{"formula": "Ga3InN4", "sg": "P-43m", "xc": "DFT (PBEsol)", "mean atomic volume [Å³ per atom]": 12}